- La2Au4GaSi3 (lanthanum gold gallium silicide) (P-4m2), neutral Au vacancy (site 3 of 3), supercell size: 30 atoms, reference: pure elements: HSE06 hybrid DFT (remark: doubtful: it includes the strain energy of another functional's geometry) formation energy 1.8 eV
- Cs2KIrH6 (cesium potassium iridium hydride) (Fm-3m): DFT (PBEsol) static dielectric constant 9
- Mo-Ag compound Mo5Ag (P2/m): EAM (force field) volume 16 Å³ per atom
- NiSi (nickel monosilicide) (Pmmn), Ni-site Mg, site fraction 1/16: r2SCAN meta-GGA lattice constant a 2.967 Å, lattice constant b 3.315 Å, lattice constant c 4.720 Å, mean distance from the doped site to its 10 nearest neighbours 2.573 Å, change in volume per atom 2.642 %
- Nb3AuN (niobium gold nitride) (R-3m), Au-site In, site fraction 1/7: r2SCAN+SOC substitution energy 0.5 eV
- Ti-Pt compound Ti2Pt3 (Cmcm), (0 1 0) face, 7.1-Å-thick slab: rev-vdW-DF2 work function 4.6 eV
- TaNi2Al2Ge (tantalum nickel aluminum germanide) (I4/mmm): BEEF-vdW (remark: doubtful: the cell and its end members may not have kept one structure) energy of mixing from TaNi2Al3 and TaNi2Ge3 in the P4/mmm structure -29.52 meV/atom
- Y-Rh-Cu compound Y6Rh5Cu (Cmmm): PET-OMAD-S (machine-learned potential) formation energy -0.7 eV per atom
- R-phase bismuth ferrite: DSH calculated widest gap near the Fermi level 4.247 eV, calculated gap between filled and empty levels 4.247 eV, largest spin moment on one atom 4.332 μB; vs expt.: ordered moment = 3.8 μB (for Fe, approximate)
- IrWO5 (iridium tungsten oxide) (Amm2): DFT (PBEsol) bulk modulus 225 GPa
- Mg-Ag-In compound Mg5AgIn4 (P4/mmm), (1 1 0) face, 9.2-Å-thick slab: r2SCAN+SOC work function 4.0 eV
- MgPd2As (magnesium palladium arsenide), (001) slab, ca. 8 Å thick, in the ordered crystal's own setting, outermost Mg sites occupied by In: DFT-LDA work function 4.9 eV
- Cd4HgS3Te2 (Cm), (010) surface, 6.5 Å film: DFT (PBEsol) ionization energy 5.5 eV
- LaCoSb2 (P4/nmm), neutral La vacancy, 32-atom cell: r2SCAN meta-GGA mean outward shift of the defect site's first shell of neighbours -0.010 Å, largest shift of a host atom 0.133 Å
- Pd-Ni compound PdNi3 (R-3m), (11-20) face, 7.7-Å-thick slab: DFT-LDA magnetic moment 0.6 μB per atom
- NbCu2 (P6/mmm), Hf substituting for Nb, 1 in 12: HSE06 hybrid DFT (remark: doubtful: it includes the strain energy of another functional's geometry) substitution energy -0.6 eV